formula & system & functional & remark & smallest bond length d(Hf–O) [Å] & maximum Hf–O bond length [Å] & smallest bond length d(Hf–F) [Å] & maximum Hf–F bond length [Å] & length of the Hf-P bond to the adsorbed species [Å] \\
\hline
amorphous HfO2 with 6.7 F per nm² & surface Hf atom (bonded to 3 O and 3 F, and to P of the adsorbate; 2.7 Å below the adsorbate-free surface's top heavy atom) beside intact adsorbed PH3, coverage 0.84 per nm² & r2SCAN+rVV10 & one small patch, and a learned potential made the glass; the surface is metastable, as it has a lower form; a bond of the surface opens & 1.96 & 2.03 & 2.21 & 2.26 & 2.83 \\